According to SevenNet-0+D3(BJ) (machine-learned potential), C₁₂H₃₂N₂S₉ (space group No. 5) has a cell volume per atom of 11 Å³/atom.